Calculated properties

LaMg₃Sb₃ in R3̄, no. 148 by r2SCAN+rVV10 -> V_zz at the La nucleus 0.21 ×10²¹ V/m², EFG asymmetry parameter η at the La site 0.00, magnitude of e²qQ/h at the La site 1.06 MHz, highest zero-field quadrupole resonance frequency of the La nuclei 0.227 MHz, V_zz at the Mg nucleus 0.29 ×10²¹ V/m², EFG asymmetry parameter η at the Mg site 0.51
CaZr2S4 in Cmcm by r2SCAN -> V_zz at the Ca nucleus 2.81 ×10²¹ V/m², EFG asymmetry parameter η at the Ca site 0.60, magnitude of e²qQ/h at the Ca site 2.77 MHz, highest zero-field quadrupole resonance frequency of the Ca nuclei 0.571 MHz, V_zz at the Zr nucleus -2.54 ×10²¹ V/m², EFG asymmetry parameter η at the Zr site 0.28